{"compound": "gaseous GeH3(SMe)⁺", "system": "doublet, cation of: (methanethiolato)germane", "method": "ωB97X-D3(BJ)", "zero point energy (ZPE) [eV]": 1.685}
{"compound": "gaseous SbHCl⁺", "system": "singlet, cation of: chlorohydridoantimony", "method": "ωB97X-D3(BJ)", "zero point energy (ZPE) [eV]": 0.198}
{"compound": "gaseous HfF2", "system": "name: hafnium difluoride", "method": "ωB97X-D3(BJ)", "zero point energy (ZPE) [eV]": 0.087}
{"compound": "gaseous SnCl3(OtBu)⁺", "system": "doublet, cation of: (tert-butoxo)trichlorotin", "method": "ωB97X-D3(BJ)", "remark": "the ion is at best metastable", "zero point energy (ZPE) [eV]": 3.484}
{"compound": "gaseous CrCl2⁻", "system": "sextet, anion of: chromium dichloride", "method": "ωB97X-D3(BJ)", "zero point energy (ZPE) [eV]": 0.048}
{"compound": "gaseous LaH3", "system": "name: lanthanum trihydride", "method": "ωB97X-D3(BJ)", "zero point energy (ZPE) [eV]": 0.341}
{"compound": "gaseous YH⁺", "system": "doublet, cation of: yttrium monohydride", "method": "ωB97X-D3(BJ)", "zero point energy (ZPE) [eV]": 0.105, "vibrational constant ωe [1/cm]": 1701}
{"compound": "gaseous Cu(PH3)", "system": "name: (phosphine)copper", "method": "ωB97X-D3(BJ)", "zero point energy (ZPE) [eV]": 0.704, "ω_min (harmonic) [1/cm]": 200, "highest vibrational frequency in the harmonic approximation [1/cm]": 2488}
{"compound": "gaseous Hf(tBu)(OMe)3", "system": "name: (tert-butyl)trimethoxohafnium", "method": "ωB97X-D3(BJ)", "zero point energy (ZPE) [eV]": 6.659}
{"compound": "gaseous SiHMe3⁺", "system": "doublet, cation of: trimethylsilane", "method": "ωB97X-D3(BJ)", "zero point energy (ZPE) [eV]": 3.153}
{"compound": "gaseous Nb(NtBu)F", "system": "name: (tert-butylimido)fluoroniobium", "method": "ωB97X-D3(BJ)", "zero point energy (ZPE) [eV]": 3.503}
{"compound": "gaseous SOBr2⁺", "system": "doublet, cation of: thionyl bromide", "method": "ωB97X-D3(BJ)", "zero point energy (ZPE) [eV]": 0.176}